According to r²SCAN+rVV10, the reaction SiH3Cl(g) → SiH3* + Cl* (dissociative adsorption) at two top atoms that surface each other across a trough (bare Si and bare Si) on otherwise H-terminated Si(110) (1.25 nm² slab cell) has a R(Si-Si) in the transition-state geometry, new bond of 2.88 Å, a d(Cl–Si) at the TS (bond formed) of 2.73 Å, a transition-state interatomic distance of the Si–Cl bond broken in the reaction of 2.20 Å and a lower bound on the magnitude of the imaginary frequency at the transition state of 358 cm-1.